GeTeS (P2$_{1}$/c)
functional: r2SCAN+rVV10
V/N: 29.6 A^3/atom

Lu-Ni-Sn compound LuNi$_{4}$Sn$_{2}$ (I4/mcm)
functional: r²SCAN
V/N: 15.7 A^3/atom

RuNF2 (P-1)
functional: r2SCAN+rVV10
V/N: 11.8 A^3/atom

Sr2Ag2O3 (I4/mmm)
functional: r²SCAN
V/N: 18.2 A^3/atom

InAl2TiO6 (P-1)
functional: r2SCAN+U
V/N: 11.5 A^3/atom

LaCoGeO5 (Pbam), no spin
functional: r2SCAN+U+rVV10
V/N: 11.4 A^3/atom

cobalt tin fluoride CoSnF$_{7}$ (P$\bar{1}$)
functional: r2SCAN+U+rVV10
V/N: 11.8 A^3/atom

Sr8Se5S2 (I4/mmm)
functional: r2SCANh
V/N: 31.8 A^3/atom

barium molybdenum oxide Ba$_{3}$Mo$_{2}$O$_{7}$ (I4/mmm)
functional: r2SCAN+rVV10
V/N: 14.7 A^3/atom

potassium strontium fluoride K$_{3}$SrF$_{5}$ (Cm)
functional: r²SCAN
V/N: 20.2 A^3/atom

OsSb$_{2}$O$_{7}$ (P2$_{1}$/c)
functional: r2SCAN+rVV10
V/N: 11.2 A^3/atom

Hf-Co-Ni compound HfCoNi$_{4}$ (F$\bar{4}$3m)
functional: r²SCAN
V/N: 12.2 A^3/atom

platinum selenide PtSe (R$\bar{3}$m)
functional: DFT-LDA
V/N: 18.8 A^3/atom

yttrium palladium germanide YPdGe (Imm2)
functional: r²SCAN
V/N: 19.4 A^3/atom

tantalum nitride Ta$_{3}$N$_{2}$ (P31m)
functional: r²SCAN
V/N: 12.3 A^3/atom

Zn$_{3}$Ge$_{3}$N$_{4}$ (P1)
functional: r²SCAN
V/N: 12.9 A^3/atom